| crystal | space group | system | functional | result | measured |
|---|---|---|---|---|---|
| In2Ga3As5 | No. 5 | - | DFT-PBEsol | density 5.454 g/cm³; mean distance to the nearest neighbour 2.490 Å; lattice constant a 13.00 Å; lattice constant b 5.835 Å; lattice constant c 9.197 Å; β of the conventional cell 134.8 ° | - |
| RhCu | No. 187 | - | DFT-PBE | density 10.38 g/cm³; mean distance to the nearest neighbour 2.653 Å; lattice constant a 2.668 Å; lattice constant c 4.321 Å; shortest distance from Rh to another atom 2.653 Å | - |
| MoWTe4 | No. 187 | - | rev-vdW-DF2 | density 8.608 g/cm³; mean distance to the nearest neighbour 2.734 Å; lattice constant a 3.535 Å; lattice constant c 14.09 Å; mean distance from the W site to its 6 nearest neighbours 2.737 Å | - |
| LaPbAlNbO6 | No. 216 | (001) plane strained biaxially by -4.5% | DFT-r2SCAN | density 8.073 g/cm³; mean distance to the nearest neighbour 2.028 Å; shortest distance from Al to its first shell of neighbours 1.797 Å; longest distance from Al to its first shell of neighbours 2.024 Å; strain normal to the (001) plane 4.866 % | - |
| Ta4Si3Ge | No. 65 | - | DFT (LDA) | density 11.84 g/cm³; mean distance to the nearest neighbour 2.573 Å; lattice constant a 7.024 Å; lattice constant b 9.310 Å; lattice constant c 3.777 Å; mean distance from the Ta site to its 12 nearest neighbours 2.831 Å | - |
| Pt2HfSi | No. 11 | - | DFT-PBEsol | density 14.86 g/cm³; mean distance to the nearest neighbour 2.453 Å; lattice constant a 5.025 Å; lattice constant b 4.237 Å; lattice constant c 6.398 Å; β of the conventional cell 101.8 ° | - |
| AlCu | No. 65 | - | DFT-PBE | density 5.385 g/cm³; mean distance to the nearest neighbour 2.537 Å; lattice constant a 2.865 Å; lattice constant b 4.653 Å; lattice constant c 4.188 Å; mean distance from the Al site to its 10 nearest neighbours 2.681 Å | AlCu (body-centered orthorhombic): density 5.13 g/cm³ |
| TaVWC2 | No. 160 | - | DFT-PBEsol | density 12.95 g/cm³; mean distance to the nearest neighbour 2.106 Å; lattice constant a 3.020 Å; lattice constant c 21.43 Å; mean distance from the Ta site to its 3 nearest neighbours 2.139 Å | - |
| K2Te | No. 225 | (110) plane strained biaxially by +1% | DFT-PBE | density 2.414 g/cm³; mean distance to the nearest neighbour 3.569 Å; shortest distance from Te to its first shell of neighbours 3.569 Å; longest distance from Te to its first shell of neighbours 3.596 Å; strain normal to the (110) plane -0.783 % | unstrained K2Te (fluorite, Fm-3m): density 2.52 g/cm³ (pycnometric) |
| wurtzite CdTe | - | Cmc2₁ starting structure | DFT-PBE | density 5.494 g/cm³; mean distance to the nearest neighbour 2.865 Å; lattice constant a 4.675 Å; lattice constant c 7.665 Å; shortest distance from Cd to another atom 2.865 Å | density 5.9 g/cm³ (wurtzite, 300 K), a = 4.57, c = 7.47 Å (hexagonal) |
| MoTaTe4 | No. 187 | - | rVV10 | density 7.902 g/cm³; mean distance to the nearest neighbour 2.807 Å; lattice constant a 3.676 Å; lattice constant c 14.14 Å; mean distance from the Ta site to its 6 nearest neighbours 2.830 Å | - |
| HfZr2TaSi4 | No. 47 | - | DFT-PBEsol | density 8.049 g/cm³; mean distance to the nearest neighbour 2.668 Å; lattice constant a 3.791 Å; lattice constant b 4.689 Å; lattice constant c 7.593 Å; mean distance from the Hf site to its 4 nearest neighbours 2.661 Å | - |
| HfZrMo2O8 | No. 21 | - | DFT-PBE | density 5.939 g/cm³; mean distance to the nearest neighbour 2.037 Å; lattice constant a 5.586 Å; lattice constant b 10.56 Å; lattice constant c 5.588 Å; mean distance from the Mo site to its 6 nearest neighbours 2.050 Å | - |
| Sn4SSeTe2 | C2/m | - | DFT-PBE | density 5.937 g/cm³; mean distance to the nearest neighbour 3.028 Å; lattice constant a 14.44 Å; lattice constant b 4.372 Å; lattice constant c 7.567 Å; β of the conventional cell 100.0 ° | - |
| AlPN2 | No. 51 | - | rev-vdW-DF2 | density 3.043 g/cm³; mean distance to the nearest neighbour 1.742 Å; lattice constant a 5.695 Å; lattice constant b 3.311 Å; lattice constant c 4.976 Å; mean distance from the P site to its 3 nearest neighbours 1.736 Å | - |
| L10 PdFe | - | - | DFT-PBEsol | density 10.23 g/cm³; mean distance to the nearest neighbour 2.644 Å; lattice constant a 2.665 Å; lattice constant c 3.709 Å; mean distance from the Fe site to its 12 nearest neighbours 2.651 Å | a = 2.73, c = 3.73 Å (L1_0, small primitive tetragonal cell) |